DFT results

At the PBEsol, for the best-conducting or the mean polarisation level, Al3 Ba1 Sn1 (space group I4mm) (wavelength: 633, thickness: 10) shows a lowest plasmon resonance energy (max-conductivity or avg. polarization) of 11.43 eV.
According to r²SCAN+rVV10, Te2 Th1 (space group Pnma) (gap: G0W0, wavelength: 1064, thickness: 500) has a calculated Kane parameter E_p for the transition across the lowest direct bandgap of 0.00 eV.
According to PBEsol, with HSE06's band energies, LaHSe (space group P-6m2) (carriers: holes) has an acoustic-phonon share of the inverse hole mobility 1/μ_h (nearest 5%) of 5 % and a HSE06 valence-band density-of-states mass of 0.54 mₑ.
At the PBEsol level, Sb1 Sn2 Te1 (space group P4/mmm) shows an average volume per atom of 29.4 Å³ per atom.
According to PBEsol, H6 Rh1 Th1 (space group F-43m) has an electron-phonon-coupling-weighted log-average phonon energy of 41.6 meV and a product λ⟨ω²⟩ of EPC constant and mean square phonon frequency of 3105 meV².
At the PBEsol level, Al4 La1 (space group I4/mmm) shows a superconducting coherence length in the clean limit of 958 nm, a product λ⟨ω²⟩ of EPC constant and mean square phonon frequency of 215 meV², a London magnetic penetration depth of the defect-free crystal of 47 nm and an electron-phonon-coupling-weighted log-average phonon energy of 15.0 meV.
According to r²SCAN+rVV10, As2 Sr1 Zn2 (space group P-3m1) has a highest hole effective mass in any crystal direction of 0.62 mₑ, an energy separation to the next band at the valence band maximum of 0.00 eV, a smallest splitting between the lowest and next conduction bands near the conduction band minimum of 0.57 eV, a minimum VB1–VB2 splitting over states near the VBM of 0.00 eV and a larger of the average electron and hole effective masses of 0.33 mₑ.
Measurements on ZrN (cubic, Fm-3m) find a formation enthalpy of -368.2 kJ/mol, or -1.908 eV/atom (298 K). According to r2SCAN, CsCl-type ZrN has a formation energy from the elements of -1.02 eV/atom.
According to r2SCAN, F6 Li2 Zr1 (space group C2/c) has a formation energy from the elements of -3.69 eV/atom.
According to r²SCAN+rVV10, ZrGeO4 (space group I41/a) has a ρ_calc of 6.06 g cm⁻³, a decomposition energy ΔE_d (compound minus competing phases) of -15 meV per atom and a cohesive energy of the solid of 6.45 eV/atom.
According to vdW-DF3-opt2, Zn2P2Se6 (space group R-3) has a formation energy from the elements of -0.28 eV/atom.
According to r2SCAN, Bi1 F3 (space group Pmmn) has a magnetic moment of 0.00 Bohr magnetons per atom.
At the PBEsol level, ordered Mg0.4Zn0.6Pd (space group Pmmm) shows a calculated band-gap energy of 0.00 eV.
At the DD-r²SCANH with spin-orbit coupling level, F1 I2 K1 O5 (space group Pc) shows a calculated band-gap energy of 5.72 eV.
According to a calculation of effective masses (r²SCAN on HSE06's structure, without spin-orbit coupling), Li4MgP2 (space group R3m) has a m_h* along the lightest direction of 0.52 mₑ, a highest hole effective mass in any crystal direction of 1.84 mₑ, an energy separation to the next band at the valence band maximum of 0.00 eV, a smallest splitting between the lowest and next conduction bands near the conduction band minimum of 1.71 eV and a minimum VB1–VB2 splitting over states near the VBM of 0.00 eV.
At the r²SCAN+rVV10 level, KPb2SbTe4 (space group C2/m) shows a static dielectric constant ε_0 of 234.9.